1. CF on α-quartz SiO<sub>2</sub>(0001) with 9.7 geminal silanols per nm², coverage 0.70 × 10¹⁴ cm⁻², molecular state: r2SCAN+rVV10 (remark: at best metastable, as a reacted form is lower in r2SCAN+rVV10) slab deformation energy 0.68 eV, adsorbate deformation energy 0.06 eV, interaction energy between the deformed adsorbate and the deformed surface -1.20 eV, non-local van der Waals contribution to the adsorption energy -0.11 eV, change in zero-point energy upon adsorption 0.07 eV, highest harmonic ν̃ of the adsorbate 1172 1/cm
2. bare m-HfO<sub>2</sub>(-111) with adsorbed B<sub>2</sub>H<sub>6</sub>, coverage 0.76 × 10¹⁴ cm⁻², molecular state: r2SCAN+rVV10 (remark: at best metastable, as a reacted form is lower in r2SCAN+rVV10) slab deformation energy 0.05 eV, adsorbate deformation energy 0.03 eV, interaction energy between the deformed adsorbate and the deformed surface -0.69 eV, non-local van der Waals contribution to the adsorption energy -0.25 eV
3. trimethyl(pyrrolidino)silane adsorbed on Si(100)-(2×1), with one Cl on each dimer atom, coverage 0.85 × 10¹⁴ cm⁻², molecular state: r2SCAN+rVV10 slab deformation energy 0.00 eV, adsorbate deformation energy 0.01 eV, interaction energy between the deformed adsorbate and the deformed surface -0.53 eV, non-local van der Waals contribution to the adsorption energy -0.37 eV
4. AlHMe2 adsorbed on hydroxylated α-Al2O3(0001), with 15.3 bridging OH per nm², coverage 0.73 per nm², intact: r2SCAN+rVV10 slab deformation energy 0.42 eV, adsorbate deformation energy 0.59 eV, interaction energy between the deformed adsorbate and the deformed surface -2.90 eV, non-local van der Waals contribution to the adsorption energy -0.32 eV